First-principles data

Q: What does LDA give for AlSeCl (space group P3m1)?
A: The average volume per atom is 24.5 Å^3/atom.

Task: estimate the HSE06+D3(BJ) result for TaNbO2Br4I2 (space group Cm) (remark: doubtful).
Answer: m_e* 1.18 mₑ